* zinc blende CdTe, +1.5% shear strain between [001] and [110]: MN15 computed direct band gap 2.373 eV, E_strained − E_unstrained 0.425 meV atom⁻¹, shear stress component 0.271 GPa; vs observed: unstrained CdTe (sphalerite, F-43m): band gap = 1.5 eV (at Γ)
* Y3GaAlN5 (R3m): r2SCAN (remark: doubtful) harmonic average of the effective mass of holes over crystal directions 5.455 mₑ